Computed values

With r2SCAN+SOC, we obtain for hole carriers in AlAgGeO4 [#82] a thermoelectric power at 600 K and a carrier density of 1e+18 cm⁻³ of 830 μV/K, a thermoelectric power at 600 K and a carrier density of 1e+19 cm⁻³ of 632 μV/K, a thermoelectric power at 600 K and a carrier density of 1e+20 cm⁻³ of 434 μV/K and a thermoelectric power at 600 K and a carrier density of 1e+21 cm⁻³ of 234 μV/K.

Calculations on electrons in CaAu2SnSe4 [I222] with HSE06+SOC yield a thermoelectric power at 600 K and a carrier density of 1e+18 cm⁻³ of -503 μV/K, a thermoelectric power at 600 K and a carrier density of 1e+19 cm⁻³ of -308 μV/K, a thermoelectric power at 600 K and a carrier density of 1e+20 cm⁻³ of -145 μV/K and a thermoelectric power at 600 K and a carrier density of 1e+21 cm⁻³ of -74 μV/K.

With HSE06+SOC, we obtain for electrons in CuPO3 [R-3] a thermoelectric power at 600 K and a carrier density of 1e+18 cm⁻³ of -565 μV/K, a thermoelectric power at 600 K and a carrier density of 1e+19 cm⁻³ of -367 μV/K, a thermoelectric power at 600 K and a carrier density of 1e+20 cm⁻³ of -180 μV/K and a thermoelectric power at 600 K and a carrier density of 1e+21 cm⁻³ of -42 μV/K.

With r2SCAN+SOC, we obtain for hole carriers in lanthanum lutetium oxide [#148] a thermoelectric power at 600 K and a carrier density of 1e+18 cm⁻³ of 784 μV/K, a thermoelectric power at 600 K and a carrier density of 1e+19 cm⁻³ of 585 μV/K, a thermoelectric power at 600 K and a carrier density of 1e+20 cm⁻³ of 387 μV/K and a thermoelectric power at 600 K and a carrier density of 1e+21 cm⁻³ of 187 μV/K.

Calculations on electrons as charge carriers in Ga2AuAgTe4 [#82] with HSE06+SOC yield a thermoelectric power at 600 K and a carrier density of 1e+18 cm⁻³ of -242 μV/K and a thermoelectric power at 600 K and a carrier density of 1e+19 cm⁻³ of -97 μV/K.

Calculations on hole carriers in hexagonal gallium sesquisulfide [#169] with HSE06+SOC yield a thermoelectric power at 600 K and a carrier density of 1e+18 cm⁻³ of 690 μV/K, a thermoelectric power at 600 K and a carrier density of 1e+19 cm⁻³ of 492 μV/K, a thermoelectric power at 600 K and a carrier density of 1e+20 cm⁻³ of 296 μV/K and a thermoelectric power at 600 K and a carrier density of 1e+21 cm⁻³ of 109 μV/K.

Calculations on hole carriers in tungstic oxide [#19] with HSE06+SOC yield a thermoelectric power at 600 K and a carrier density of 1e+18 cm⁻³ of 794 μV/K, a thermoelectric power at 600 K and a carrier density of 1e+19 cm⁻³ of 596 μV/K, a thermoelectric power at 600 K and a carrier density of 1e+20 cm⁻³ of 398 μV/K and a thermoelectric power at 600 K and a carrier density of 1e+21 cm⁻³ of 209 μV/K.

With r2SCAN+SOC, we obtain for hole carriers in orthorhombic lanthanum scandium oxide [#62] a thermoelectric power at 600 K and a carrier density of 1e+18 cm⁻³ of 802 μV/K, a thermoelectric power at 600 K and a carrier density of 1e+19 cm⁻³ of 604 μV/K, a thermoelectric power at 600 K and a carrier density of 1e+20 cm⁻³ of 407 μV/K and a thermoelectric power at 600 K and a carrier density of 1e+21 cm⁻³ of 217 μV/K.